According to SOGGA, CdHgZn2Se4 (R3m) (remark: without LO-TO splitting) has a highest Γ-point phonon frequency of 226 cm-1.

According to PBEsol, tetragonal Al₂CoLaZn (P4/mmm) has a bulk modulus B of 92 GPa.

According to PBEsol, monoclinic AsGaIn₃P₃ (Cm) (biaxial ε∥ = -2.4%, (001) plane) has a min. optical phonon freq. at Γ (imag. as negative) of 41.43 cm-1.

At the HSE06 level, trigonal MgMnO₆Te (P312) (remark: not the ground state) shows a total magnetic moment per atom of 0.33 μB per atom.